DFT results

crystal & case & method & closest bonding distance of adsorbate F to surface Ni [Å] \\
\hline
atomic F adsorbed on clean Ni(100) & coverage of 1.04 × 10¹⁴ cm⁻² & vdW-DF2 & 1.98 \\